Calculated properties

transition-state theory on r²SCAN+rVV10 (no better than guessing on published processes) gives the initial uptake of triethylaluminium after the inhibitor aniline (100 Pa; a full layer wherever it stays) on clean (0001) surface of ruthenium in comparison with amorphous SiO2 bearing 4.1 OH per square nanometer (precursor partial pressure 10 Pa) (remark: this method missed its lab check on sticking probabilities; first steps on ideal surfaces, not a film's selectivity; one patch of a glass that a learned potential made; the slab has a lower form; this approach missed its lab check on selectivity; uptake on Ru(0001) is rough) a log10 of the uptake rate on Ru(0001) over that on SiO2 (150 °C) of 0.0, a log10 of the uptake rate on Ru(0001) over that on SiO2 (250 °C) of 0.0 and a log10 of the uptake rate on Ru(0001) over that on SiO2 (350 °C) of 0.0.